C5H7N3O2S in P21/c / r2SCAN+rVV10 shifted to the HSE06 gap / refractive index at 589 nm in a direction 29° from the a axis: 1.76 / refractive index for 589 nm light polarised parallel to the b-axis: 1.76 / n at 589 nm along the indicatrix axis 39° from the crystallographic c axis: 1.81